Formula  Symmetry  Method  Theoretical bandgap energy [eV]  measured
AlOsTaZn  F-43m  r2SCANh  0.72  -
AsRb3  Fm-3m  HSE  1.08  -
EuO3Si  P212121  GGA-PBE  0.10  -
UAuSi  Pnma  GGA-PBE  0.00  -
Ni7P8Si4  C2/m  GGA-PBE  0.00  -
HgSiTe4Tl2  I-42m  HSE06 with spin-orbit coupling  0.75  -
AsBiCd2O6  Cmc21  HSE  3.70  -
CoCrO(AsO4)  C2/c  HSE  3.66  -
LaTiAsO6  P312  HSE  4.47  -
CuLiNaSb  F-43m  HSE  1.08  -
Mn2O3  Fdd2  r2SCAN+U+rVV10  0.91  Mn2O3 (ζ, perovskite, P-1): band gap = 0.45 eV (direct)
Na3TcO4  Pmn21  r²SCAN  1.83  -
H2MnNa2O  Cc  HSE  3.36  -
BC2N  R3m  r2SCANh  4.91  BC2N (phase not stated): band gap = 2.0 eV
Rb3VCl5  Cmcm  r2SCAN+rVV10  2.64  -
Zr2Co17  R-3m  r²SCAN  0.00  -
O8RbW2Y  P4/nnc  an optimally tuned hybrid with spin-orbit coupling  7.10  -
MoN8Si4W  P-6m2  HSE  2.11  -
CF2Sc2  P63mc  HSE  1.84  -
NaTaO3  Im-3  r²SCAN  3.16  NaTaO3 (perovskite): band gap = 4.0 eV (approximate value)
CrHgO6Pb2  P-1  r²SCAN  2.07  -
Co3O2(BO3)  P2/m  r2SCAN+U  1.65  -
NbSiSe2Br6  P1  HSE  1.89  -
CoAsS  Pca21  HSE  1.77  band gap = 0.5 eV (cobaltite)
AlLiS2  F-43m  HSE  1.21  -
Bi2CuO4  P21/c  r²SCAN  1.39  Bi2CuO4 (P4/ncc): band gap = 1.75 eV
BNaSi  P63/mmc  HSE  0.00  -
BaCuLiS2  P4/nmm  HSE  1.72  -
Cl6Cr2CsRb  P21  r2SCAN+rVV10  1.56  -
CoLu2O6Rh  P21/c  HSE  2.70  -
Br6Ca2Mg  P-31m  HSE  5.52  -
AuCsO  Cmcm  r²SCAN  1.80  -